Simulation summary

formula & space group & system & functional & remark & result \\
\hline
CaAl2O4 & P2_1/m, No. 11 & Ca-site Ta, site fraction 1/4 & hybrid DFT (HSE06) & - & substitution energy 6.9 eV \\
Sc3Zr2Co2 & - & (001) film, about 15 Å thick (on the ordered crystal's own axes), with Y for the outermost Sc & DFT (r2SCAN) & - & work function 2.7 eV \\
Cd2GeAs4 & Pnma, No. 62 & Cd-site In, site fraction 1/8 & DFT (LDA) & doubtful & substitution energy 0.3 eV \\
hexagonal YGaO3 & P6_3cm, No. 185 & - & hybrid DFT (HSE06) & - & computed widest gap near the Fermi level 4.777 eV; computed gap between filled and empty levels 4.777 eV \\
Ga3Al2P4Sb & R3m, No. 160 & - & MACE-MPA-0 (machine-learned potential) & - & formation energy -0.4 eV/atom \\
Hf4ZrS10 & P-3m1 & In substituting for Hf (site 2 of 2), 1 in 12 & r2SCAN+D3(BJ) & - & substitution energy 4.9 eV \\
TlF & - & thin (010)-oriented layer, ~9 Å thick, outermost Tl replaced by K & DFT (LDA) & - & electron affinity 1.3 eV \\
HgZn3SSe3 & P1, No. 1 & neutral Hg antisite on the Zn site (next to 2 S and 2 Se), 32-site supercell, all Δμ = 0 relative to the elemental phases & r2SCAN+SOC & doubtful: it includes the strain energy of another functional's geometry & formation energy 1.3 eV \\
YPdZn & P31m, No. 157 & Y-site Sc, site fraction 1/9 & DFT (PBEsol) & - & density of states within about 0.4 eV of the Fermi level 0.653 states/eV per atom \\
Ba2Si & Pnma & (010) surface, 5.3 Å film & DFT (r2SCAN) & - & mean distance to the nearest neighbour 3.257 Å; distance between the film's outermost nuclei 3.119 Å; shortest distance between two atoms 3.257 Å \\
Pt6Pd2Cu & P-6m2, No. 187 & Pt-site Ir (next to 3 Pd and 9 Pt), 4.17% Ir substitution & DFT (PBEsol) & doubtful & density of states within about 0.4 eV of the Fermi level 1.347 states/eV per atom \\
Sc5Si2Bi & Fmmm & Sb substituting for Si, 1 in 8 & mBEEF & doubtful: it includes the strain energy of another functional's geometry & substitution energy -0.2 eV \\
AgAlSnSe4 & Imma, No. 74 & Se-site P (next to 1 Ag, 2 Al and 1 Sn), site fraction 1/16 & DFT (r2SCAN) & - & substitution energy 1.8 eV \\
Mn2AlB2 MAB phase & Cmmm, No. 65 & Mn-site W, site fraction 1/10 & hybrid DFT (HSE06) & doubtful: it includes the strain energy of another functional's geometry & substitution energy -3.4 eV \\
Fe2AlSi & P4/mmm, No. 123 & (110) slab, thickness t = 15.7 Å & DFT (LDA) & doubtful: it includes the strain energy of another functional's geometry & surface energy 2.9 J/m2 \\
TaW2 & P6_3/mmc, No. 194 & - & vdW-DF-cx & - & computed band gap 0.0 eV \\